Computed values

| Crystal | Symmetry | System | Functional | Remark | Cleaving energy [J m-2] |
|---|---|---|---|---|---|
| orthorhombic lead tin oxide (PbSn3O4) | Pmm2 | two-dimensional (2D) nanosheet, thickness of 2 layers | PBE+D3(BJ) | - | 0.58 |
| Bi2Te3-type indium sesquitelluride | - | two-dimensional (2D) nanosheet, 1-layer | DFT (LDA) | - | 0.41 |
| CdCl2 | R-3m | sheet, 1 layer | PBE+D3(BJ) | - | 0.19 |
| CdI2-type MgBr2 | P-3m1 | sheet, 1 layer | PBEsol+D3(BJ) | - | 0.39 |
| tetragonal tin copper oxide (SnCuO2) | P4mm | two-dimensional (2D) nanosheet, 1-layer | DFT (LDA) | - | 0.43 |
| trigonal ordered InTe0.5Se0.5 | P3m1 | two-dimensional (2D) nanosheet, thickness of 3 layers | r²SCAN+D3(BJ) | - | 0.25 |
| ZrSn2S6 | C2/m | sheet, 1 layer | PBE+D3(BJ) | - | 0.33 |
| 2H-tungsten(IV) telluride | P63/mmc | two-dimensional (2D) nanosheet, thickness of 3 layers | vdW-DF-cx | - | 0.41 |
| graphite (carbon) | P63/mmc | two-dimensional (2D) nanosheet, thickness of 2 layers | DFT (LDA) | - | 0.14 |
| WS2 | P63/mmc | sheet, 2 layers | PBE+D3(BJ) | - | 0.58 |
| rhombohedral BiSbSeTe2 | R3m | two-dimensional (2D) nanosheet, thickness of 3 layers | optB88-vdW | - | 0.36 |
| orthorhombic tin zinc oxide (Sn3ZnO4) | Pmm2 | two-dimensional (2D) nanosheet, thickness of 2 layers | DFT (LDA) | - | 0.36 |
| InGaS2 | P-3m1 | sheet, 3 layers | PBE+D3(BJ) | - | 0.28 |
| monoclinic lithium aluminum gallium sulfide (Li3AlGa2S6) | C2 | two-dimensional (2D) nanosheet, 1-layer | PBE+D3(BJ) | - | 0.34 |
| HfTiSSe3 | Pm | sheet, 2 layers | PBE+D3(BJ) | - | 0.49 |
| t-barium tin tetrafluoride | - | two-dimensional (2D) nanosheet, 1-layer | r²SCAN+D3(BJ) | - | 0.29 |
| tetragonal BiIn2Sb | P4mm | two-dimensional (2D) nanosheet, 1-layer | vdW-DF-cx | - | 0.76 |
| rhombohedral Bi2MnSe2Te2 | R-3m | two-dimensional (2D) nanosheet, 1-layer | PBE+D3(BJ) | - | 0.43 |
| BN | Fmm2 | sheet, 4 layers | rev-vdW-DF2 | - | 0.37 |
| monoclinic MgP2S6Ti | C2 | two-dimensional (2D) nanosheet, thickness of 2 layers | PBE+D3(BJ) | not the ground state | 0.36 |
| In3GaTe2Se2 | Cm | sheet, 1 layer | PBE+D3(BJ) | - | 0.30 |
| rhombohedral BiGeSbTe4 | R3m | two-dimensional (2D) nanosheet, 1-layer | MACE-MPA-0 (machine-learned potential) | doubtful: it includes the strain energy of another functional's geometry | 0.09 |
| rhombohedral manganese bismuth indium telluride (MnBiInTe4) | R3m | two-dimensional (2D) nanosheet, 1-layer | PBE+D3(BJ) | - | 0.46 |
| monoclinic niobium tungsten sulfide (NbWS4) | Cm | two-dimensional (2D) nanosheet, 1-layer | rev-vdW-DF2 | - | 0.42 |